Calculated properties

Co<sub>8</sub>Se<sub>3</sub>S<sub>13</sub> (Pm, no. 6) / the study of a magnetic slab (r2SCAN) / m<sub>surf</sub> − m<sub>bulk</sub> for the most magnetic element: -0.47 μ_B
RbMnZnAs<sub>2</sub> (P4<sub>2</sub>/mmc, no. 131) / the study of a magnetic slab (r2SCAN) / m<sub>surf</sub> − m<sub>bulk</sub> for the most magnetic element: -0.01 μ_B